Relaxed structures from a DFT study of interstitial Ru at the 90° Shockley partial in Si (Fd-3m)

They can include metastable forms and reference structures, such as a clean host or a free molecule. Learned potentials proposed many of the starting structures, and made any amorphous part.

The defect in the dipole's cell (RuSi576, charge -1, net moment 1 μB), relaxed in r2SCAN:
577
Lattice="18.8602 -18.9094 0.0129 21.0645 18.9094 -0.0214 0 0 15.3992" pbc="T T T"
Si 19.643 -16.15 0.023
Si 21.829 -15.352 0.022
Si 15.086 -12.992 0.012
Si 21.737 -12.995 0.015
Si 17.301 -12.193 0.019
Si 23.92 -12.169 0.012
Si 10.541 -9.84 0.012
Si 17.268 -9.83 0.014
Si 23.892 -9.83 0.007
Si 19.492 -9.047 0.012
Si 19.522 -6.688 0.011
Si 28.315 -5.97 0.017
Si 8.257 -5.878 0.011
Si 15.071 -5.893 0.005
Si 21.749 -5.9 0.006
Si 28.334 -3.638 0.017
Si 8.183 -3.507 0
Si 15.169 -3.528 0.004
Si 21.854 -3.542 0.005
Si 3.678 -2.757 0.022
Si 17.443 -2.755 0.003
Si 17.741 -0.406 0.011
Si 36.714 -0.432 -0.009
Si 1.086 0.396 0.034
Si 20.26 2.747 0.004
Si 34.087 2.743 0.008
Si 7.342 2.79 0.003
Si 13.747 2.894 0.016
Si 29.315 3.43 0.048
Si 22.51 3.541 0.004
Si 15.956 3.604 0.006
Si 29.359 5.83 0.023
Si 16.017 5.939 0.008
Si 22.619 5.9 0.003
Si 18.228 6.71 0.002
Si 24.863 6.676 0.006
Si 24.893 9.044 0.004
Si 18.248 9.056 0.005
Si 13.849 9.821 0.021
Si 20.457 9.846 -0.002
Si 27.128 9.829 0.015
Si 20.422 12.2 -0.003
Si 27.102 12.205 0.003
Si 16.02 12.937 -0.012
Si 22.63 12.994 -0.003
Si 22.535 15.353 -0.003
Si 18.107 16.12 0.001
Si 30.529 -2.924 0.121
Si 3.35 -0.398 0.083
Si 7.631 0.428 0.073
Si 13.825 12.153 0.051
Si 13.35 0.612 0.262
Si 31.018 -0.685 0.545
Si 11.137 0.616 1.255
Si 33.163 -0.763 1.516
Si 11.72 -3.423 1.807
Si 10.581 2.867 1.76
Si 18.52 -15.35 1.95
Si 18.425 -12.99 1.941
Si 25.023 -12.963 1.923
Si 13.92 -12.244 1.941
Si 20.63 -12.199 1.938
Si 13.899 -9.855 1.932
Si 20.598 -9.842 1.934
Si 27.183 -9.827 1.905
Si 16.138 -9.054 1.941
Si 29.401 -9.108 1.924
Si 9.427 -9.03 1.946
Si 22.805 -9.045 1.934
Si 29.391 -6.792 1.929
Si 16.17 -6.681 1.941
Si 22.832 -6.695 1.931
Si 9.432 -6.629 1.932
Si 18.416 -5.904 1.937
Si 25.046 -5.915 1.923
Si 11.687 -5.821 1.871
Si 25.134 -3.564 1.925
Si 18.52 -3.541 1.939
Si 33.735 -2.947 1.947
Si 20.771 -2.751 1.927
Si 27.347 -2.794 1.949
Si 14.057 -2.7 1.908
Si 21.049 -0.4 1.91
Si 27.608 -0.436 1.877
Si 23.321 0.388 1.859
Si 37.717 0.405 1.923
Ru 33.408 1.474 1.88
Si 23.62 2.738 1.917
Si 4.078 2.76 1.937
Si 16.968 2.755 1.935
Si 19.194 3.545 1.932
Si 25.912 3.485 1.915
Si 6.228 3.605 1.907
Si 12.714 3.729 1.921
Si 19.299 5.9 1.928
Si 25.989 5.864 1.921
Si 32.715 5.906 1.921
Si 12.737 6.036 1.929
Si 14.951 6.738 1.933
Si 21.523 6.695 1.928
Si 8.341 6.761 1.862
Si 28.266 9.031 1.94
Si 14.955 9.065 1.943
Si 21.556 9.055 1.927
Si 17.154 9.847 1.93
Si 23.781 9.845 1.927
Si 17.117 12.19 1.929
Si 23.754 12.21 1.926
Si 19.313 12.979 1.925
Si 25.978 13.009 1.929
Si 19.217 15.325 1.921
Si 21.397 16.145 1.92
Si 21.084 18.506 1.929
Si 16.318 -16.145 1.951
Si 31.582 -6.028 2.013
Si 4.832 -3.534 1.952
Si 7.056 -2.704 1.958
Si 14.531 -0.373 2.009
Si 4.48 0.413 2.004
Si 16.749 0.401 1.959
Si 30.324 2.642 2.046
Si 28.249 6.63 1.961
Si 31.546 -3.708 2.065
Si 6.793 -0.338 2.109
Si 32.548 3.579 2.056
Si 29.818 0.315 2.287
Si 11.235 -0.341 3.463
Si 34.393 0.389 3.729
Si 9.471 3.682 3.695
Si 26.089 -9.072 3.837
Si 12.777 -9.027 3.85
Si 26.092 -6.745 3.847
Si 12.793 -6.629 3.826
Si 28.307 -6.044 3.85
Si 24.072 -2.761 3.845
Si 10.658 -2.647 3.755
Si 24.293 -0.408 3.822
Si 36.627 -0.424 3.816
Si 26.509 0.361 3.77
Si 13.688 2.782 3.826
Si 22.523 3.538 3.844
Si 22.63 5.902 3.847
Si 9.452 6.006 3.763
Si 24.877 6.681 3.844
Si 24.91 9.058 3.847
Si 27.145 12.253 3.849
Si 22.62 12.985 3.849
Si 22.518 15.342 3.846
Si 18.124 16.137 3.846
Si 19.651 -16.145 3.873
Si 21.835 -15.343 3.873
Si 15.087 -12.996 3.866
Si 21.736 -12.992 3.864
Si 17.301 -12.197 3.864
Si 23.927 -12.195 3.858
Si 23.891 -9.853 3.855
Si 10.539 -9.846 3.875
Si 17.272 -9.837 3.86
Si 19.494 -9.053 3.859
Si 19.524 -6.695 3.856
Si 15.055 -5.867 3.864
Si 21.747 -5.903 3.854
Si 8.32 -5.798 3.867
Si 28.329 -3.736 3.855
Si 34.825 -3.609 3.902
Si 15.128 -3.491 3.869
Si 21.847 -3.549 3.85
Si 8.308 -3.385 3.857
Si 3.654 -2.766 3.868
Si 17.422 -2.742 3.865
Si 3.336 -0.405 3.875
Si 17.725 -0.393 3.92
Si 1.105 0.404 3.853
Si 13.432 0.425 3.9
Si 19.996 0.396 3.869
Si 20.272 2.747 3.854
Si 26.959 2.693 3.889
Si 34.044 2.738 3.871
Si 7.298 2.892 3.858
Si 15.904 3.553 3.856
Si 36.238 3.556 3.857
Si 29.354 5.815 3.913
Si 15.995 5.905 3.857
Si 18.21 6.687 3.852
Si 31.598 6.668 3.873
Si 11.645 6.771 3.851
Si 18.238 9.037 3.851
Si 11.64 9.09 3.857
Si 13.858 9.816 3.875
Si 20.447 9.834 3.854
Si 27.15 9.861 3.857
Si 13.842 12.139 3.904
Si 20.415 12.189 3.852
Si 16.022 12.957 3.865
Si 30.465 -2.879 4.011
Si 29.283 3.411 3.992
Si 7.705 0.602 4.125
Si 29.921 -0.622 4.505
Si 9.909 0.607 5.125
Si 27.705 -0.617 5.51
Si 10.449 2.85 5.627
Si 11.71 -3.432 5.74
Si 33.454 -0.406 5.692
Si 37.732 0.403 5.73
Si 8.359 6.747 5.713
Si 16.324 -16.148 5.796
Si 18.526 -15.354 5.805
Si 18.419 -12.995 5.793
Si 25.025 -12.945 5.796
Si 13.943 -12.203 5.785
Si 20.626 -12.205 5.791
Si 13.916 -9.829 5.773
Si 20.59 -9.85 5.787
Si 27.196 -9.829 5.758
Si 22.797 -9.059 5.779
Si 29.401 -9.066 5.791
Si 9.424 -9.032 5.8
Si 16.152 -9.045 5.783
Si 16.181 -6.679 5.779
Si 22.818 -6.713 5.78
Si 29.4 -6.744 5.797
Si 9.43 -6.635 5.792
Si 31.604 -6 5.837
Si 18.425 -5.904 5.78
Si 25.028 -5.944 5.772
Si 11.68 -5.829 5.765
Si 4.817 -3.551 5.785
Si 25.091 -3.608 5.773
Si 18.531 -3.546 5.778
Si 27.301 -2.898 5.761
Si 20.78 -2.752 5.777
Si 33.707 -2.777 5.793
Si 7.025 -2.706 5.774
Si 14.018 -2.694 5.818
Si 21.062 -0.403 5.788
Si 4.319 0.408 5.827
Si 16.59 0.407 5.844
Si 23.298 0.401 5.768
Si 16.956 2.749 5.783
Si 4.083 2.773 5.786
Si 23.589 2.751 5.785
Si 19.19 3.538 5.776
Si 25.858 3.525 5.789
Si 32.862 3.518 5.778
Si 6.239 3.63 5.802
Si 12.661 3.582 5.753
Si 12.706 5.927 5.761
Si 19.297 5.897 5.776
Si 25.972 5.892 5.78
Si 32.782 5.888 5.781
Si 14.917 6.694 5.782
Si 21.525 6.685 5.774
Si 28.23 6.663 5.808
Si 14.938 9.034 5.796
Si 21.556 9.046 5.776
Si 28.257 9.05 5.789
Si 17.146 9.815 5.778
Si 23.781 9.833 5.774
Si 17.121 12.156 5.776
Si 23.75 12.198 5.771
Si 19.308 12.982 5.777
Si 25.971 12.994 5.773
Si 19.219 15.337 5.775
Si 21.405 16.147 5.774
Si 21.124 18.513 5.763
Si 31.586 -3.676 5.885
Si 6.527 -0.372 5.886
Si 14.267 -0.334 5.946
Si 30.639 2.677 5.877
Si 31.256 0.372 6.142
Si 9.815 -0.373 7.31
Si 26.775 0.329 7.523
Si 10.408 -2.68 7.598
Si 24.453 -0.411 7.632
Si 34.517 0.374 7.613
Si 9.47 3.676 7.586
Si 9.445 5.998 7.64
Si 19.656 -16.146 7.728
Si 21.84 -15.346 7.726
Si 15.073 -12.998 7.716
Si 21.743 -12.989 7.715
Si 17.294 -12.202 7.718
Si 23.927 -12.16 7.713
Si 10.547 -9.857 7.722
Si 17.263 -9.837 7.713
Si 23.902 -9.819 7.707
Si 19.488 -9.052 7.711
Si 12.785 -9.05 7.7
Si 26.109 -9.038 7.683
Si 12.814 -6.665 7.677
Si 19.52 -6.691 7.71
Si 26.13 -6.699 7.696
Si 8.256 -5.875 7.714
Si 15.07 -5.895 7.706
Si 21.747 -5.902 7.706
Si 28.342 -5.932 7.717
Si 28.388 -3.587 7.722
Si 34.806 -3.631 7.689
Si 8.183 -3.504 7.702
Si 15.167 -3.529 7.704
Si 21.853 -3.543 7.705
Si 3.679 -2.757 7.725
Si 17.44 -2.756 7.703
Si 24.088 -2.753 7.695
Si 17.739 -0.407 7.712
Si 36.729 -0.405 7.672
Si 1.098 0.4 7.746
Si 19.977 0.397 7.693
Si 20.256 2.746 7.707
Si 27.028 2.691 7.664
Si 34.013 2.708 7.716
Si 7.346 2.791 7.701
Si 13.746 2.893 7.715
Si 29.341 3.429 7.74
Si 22.504 3.541 7.709
Si 36.228 3.546 7.705
Si 15.955 3.604 7.705
Si 29.366 5.828 7.719
Si 16.017 5.939 7.707
Si 22.618 5.9 7.705
Si 11.649 6.739 7.68
Si 18.228 6.709 7.702
Si 24.863 6.676 7.708
Si 31.611 6.652 7.702
Si 24.892 9.044 7.705
Si 11.646 9.061 7.687
Si 18.249 9.054 7.705
Si 13.851 9.825 7.721
Si 20.457 9.846 7.701
Si 27.128 9.828 7.716
Si 20.422 12.201 7.702
Si 27.102 12.205 7.704
Si 16.022 12.943 7.691
Si 22.63 12.994 7.699
Si 22.535 15.353 7.699
Si 18.104 16.137 7.693
Si 30.602 -2.852 7.842
Si 3.358 -0.396 7.791
Si 7.632 0.429 7.773
Si 13.829 12.158 7.751
Si 13.35 0.612 7.962
Si 31.148 -0.606 8.333
Si 11.137 0.616 8.954
Si 33.342 -0.597 9.374
Si 11.719 -3.422 9.507
Si 10.581 2.867 9.459
Si 16.323 -16.145 9.646
Si 18.527 -15.346 9.648
Si 18.424 -12.989 9.641
Si 25.028 -12.959 9.623
Si 13.899 -12.256 9.64
Si 20.631 -12.198 9.638
Si 13.893 -9.863 9.632
Si 20.599 -9.842 9.633
Si 27.19 -9.82 9.604
Si 16.133 -9.063 9.64
Si 29.407 -9.097 9.622
Si 9.429 -9.032 9.645
Si 22.806 -9.042 9.633
Si 29.403 -6.778 9.627
Si 16.166 -6.686 9.641
Si 22.835 -6.692 9.629
Si 9.432 -6.63 9.632
Si 18.413 -5.907 9.636
Si 25.05 -5.91 9.621
Si 11.686 -5.821 9.57
Si 25.141 -3.558 9.621
Si 18.517 -3.543 9.638
Si 33.749 -2.89 9.633
Si 20.768 -2.752 9.626
Si 27.358 -2.786 9.647
Si 14.057 -2.7 9.608
Si 21.048 -0.401 9.61
Si 27.609 -0.427 9.567
Si 23.321 0.388 9.559
Si 37.707 0.402 9.629
Si 23.623 2.737 9.617
Si 4.091 2.762 9.636
Si 16.965 2.755 9.636
Si 32.742 3.384 9.641
Si 19.19 3.545 9.633
Si 25.919 3.485 9.615
Si 6.238 3.609 9.606
Si 12.715 3.729 9.62
Si 32.721 5.802 9.623
Si 19.298 5.899 9.628
Si 25.991 5.864 9.62
Si 12.737 6.035 9.628
Si 14.952 6.737 9.632
Si 21.523 6.695 9.628
Si 8.346 6.767 9.56
Si 28.268 9.028 9.638
Si 14.956 9.063 9.641
Si 21.556 9.054 9.628
Si 17.154 9.847 9.629
Si 23.78 9.845 9.627
Si 17.117 12.19 9.629
Si 23.754 12.21 9.627
Si 19.308 12.99 9.625
Si 25.978 13.009 9.629
Si 19.205 15.341 9.622
Si 21.392 16.144 9.621
Si 21.081 18.504 9.634
Si 31.595 -6.012 9.713
Si 4.833 -3.534 9.653
Si 7.055 -2.702 9.659
Si 14.531 -0.373 9.709
Si 4.486 0.415 9.709
Si 16.748 0.401 9.659
Si 30.388 2.648 9.73
Si 28.254 6.627 9.658
Si 31.577 -3.687 9.775
Si 6.796 -0.337 9.811
Si 29.807 0.337 9.987
Si 11.235 -0.341 11.162
Si 34.242 0.339 11.404
Si 9.473 3.682 11.395
Si 26.09 -9.072 11.536
Si 12.776 -9.029 11.548
Si 26.093 -6.745 11.545
Si 12.792 -6.63 11.525
Si 28.307 -6.044 11.547
Si 21.846 -3.551 11.546
Si 24.071 -2.76 11.539
Si 10.658 -2.646 11.454
Si 24.298 -0.406 11.519
Si 36.559 -0.412 11.5
Si 26.517 0.365 11.468
Si 13.686 2.782 11.527
Si 22.522 3.537 11.541
Si 36.213 3.528 11.544
Si 22.631 5.901 11.546
Si 9.453 6.006 11.462
Si 24.878 6.681 11.542
Si 11.645 6.77 11.549
Si 18.238 9.036 11.55
Si 24.911 9.058 11.546
Si 20.412 12.192 11.549
Si 27.146 12.253 11.548
Si 22.619 12.985 11.549
Si 22.516 15.342 11.545
Si 18.099 16.148 11.546
Si 19.663 -16.146 11.566
Si 21.845 -15.342 11.567
Si 15.065 -13.014 11.562
Si 21.737 -12.992 11.562
Si 17.289 -12.215 11.564
Si 23.928 -12.195 11.556
Si 10.545 -9.863 11.562
Si 23.891 -9.852 11.553
Si 17.263 -9.85 11.56
Si 19.487 -9.061 11.557
Si 19.52 -6.701 11.555
Si 15.054 -5.869 11.564
Si 21.744 -5.906 11.552
Si 8.319 -5.796 11.564
Si 28.33 -3.737 11.552
Si 34.806 -3.61 11.59
Si 15.128 -3.492 11.569
Si 8.309 -3.383 11.555
Si 3.653 -2.767 11.568
Si 17.421 -2.743 11.565
Si 3.334 -0.406 11.575
Si 17.724 -0.394 11.619
Si 1.102 0.403 11.556
Si 13.432 0.425 11.6
Si 19.996 0.395 11.569
Si 20.272 2.747 11.552
Si 26.991 2.695 11.577
Si 33.983 2.708 11.553
Si 7.301 2.892 11.559
Si 15.902 3.553 11.556
Si 29.359 5.82 11.615
Si 15.994 5.904 11.557
Si 31.609 6.644 11.554
Si 18.209 6.686 11.551
Si 11.64 9.089 11.554
Si 13.858 9.811 11.572
Si 20.446 9.836 11.552
Si 27.15 9.86 11.555
Si 13.842 12.132 11.601
Si 16.018 12.957 11.562
Si 30.465 -2.876 11.707
Si 29.332 3.42 11.685
Si 7.708 0.603 11.826
Si 29.912 -0.619 12.184
Si 9.911 0.608 12.825
Si 27.704 -0.622 13.21
Si 10.449 2.851 13.329
Si 11.71 -3.432 13.439
Si 37.686 0.389 13.429
Si 8.357 6.744 13.412
Si 16.33 -16.155 13.48
Si 18.53 -15.359 13.485
Si 18.416 -12.999 13.491
Si 25.024 -12.947 13.495
Si 13.942 -12.204 13.487
Si 20.623 -12.208 13.488
Si 20.588 -9.853 13.485
Si 13.916 -9.829 13.472
Si 27.193 -9.834 13.456
Si 22.794 -9.062 13.477
Si 29.399 -9.072 13.489
Si 9.425 -9.032 13.484
Si 16.152 -9.046 13.482
Si 29.394 -6.752 13.495
Si 16.181 -6.68 13.478
Si 22.815 -6.715 13.478
Si 9.43 -6.636 13.483
Si 31.6 -6.013 13.532
Si 18.426 -5.905 13.479
Si 25.024 -5.947 13.469
Si 11.681 -5.829 13.463
Si 4.817 -3.551 13.482
Si 25.082 -3.611 13.467
Si 18.532 -3.547 13.477
Si 27.29 -2.904 13.453
Si 20.782 -2.752 13.475
Si 33.692 -2.784 13.493
Si 7.026 -2.707 13.472
Si 14.018 -2.694 13.517
Si 21.065 -0.403 13.486
Si 33.422 -0.418 13.454
Si 4.321 0.407 13.524
Si 16.59 0.407 13.543
Si 23.304 0.4 13.467
Si 16.956 2.749 13.482
Si 4.082 2.772 13.485
Si 23.597 2.75 13.476
Si 19.19 3.538 13.475
Si 25.868 3.524 13.476
Si 32.865 3.526 13.524
Si 6.238 3.628 13.501
Si 12.661 3.583 13.454
Si 12.705 5.927 13.46
Si 19.297 5.897 13.475
Si 25.973 5.891 13.478
Si 32.78 5.893 13.474
Si 14.917 6.693 13.482
Si 21.525 6.685 13.472
Si 28.23 6.664 13.508
Si 14.938 9.032 13.496
Si 21.556 9.046 13.473
Si 28.257 9.051 13.487
Si 17.145 9.814 13.475
Si 23.781 9.832 13.473
Si 17.119 12.154 13.471
Si 23.75 12.198 13.47
Si 19.304 12.984 13.472
Si 25.971 12.994 13.471
Si 19.211 15.34 13.47
Si 21.399 16.146 13.472
Si 21.095 18.509 13.452
Si 31.573 -3.694 13.579
Si 6.528 -0.373 13.584
Si 14.267 -0.333 13.645
Si 30.64 2.683 13.603
Si 31.219 0.366 13.829
Si 9.815 -0.373 15.01
Si 26.779 0.325 15.228
Si 10.408 -2.68 15.297
Si 24.456 -0.412 15.333
Si 34.538 0.404 15.329
Si 9.467 3.674 15.287
Si 9.442 5.996 15.34
Si 26.097 -9.056 15.382
Si 12.786 -9.048 15.398
Si 12.815 -6.663 15.375
Si 26.108 -6.722 15.395
Si 34.805 -3.639 15.385
Si 24.088 -2.754 15.394
Si 19.979 0.397 15.391
Si 27.015 2.69 15.359
Si 36.273 3.556 15.385
Si 11.647 6.737 15.38
Si 31.596 6.678 15.383
Si 11.643 9.058 15.387
